First-principles data

At the DFT (PBEsol) level, SrO [P63/mmc] (-1% biaxial strain in the (11-20) plane) shows a reflectivity R(λ = 589 nm) of 13.06 %, a n(589 nm) of 2.132, an extinction coefficient at 589 nm of 0.000, a n(193 nm) of 1.886 and an extinction coefficient at 193 nm of 0.580. Measurements on unstrained SrO (Fm-3m) find a refractive index of 1.87 (average index).

According to DFT (PBEsol), C2CoNi [Pm] has a reflectivity R(λ = 589 nm) of 57.94 %, a n(589 nm) of 2.639, an extinction coefficient at 589 nm of 3.443, a n(193 nm) of 2.173 and an extinction coefficient at 193 nm of 2.028.

According to TPSS, Ti2NbB4 [Immm] has a reflectivity R(λ = 589 nm) of 51.36 %, a n(589 nm) of 3.491, an extinction coefficient at 589 nm of 2.922, a n(193 nm) of 2.014 and an extinction coefficient at 193 nm of 2.322.

At the rev-vdW-DF2 level, Ge3SSe4Te [P3m1] shows a reflectivity R(λ = 589 nm) of 41.00 %, a n(589 nm) of 2.950, an extinction coefficient at 589 nm of 2.097, a n(193 nm) of 1.059 and an extinction coefficient at 193 nm of 2.490.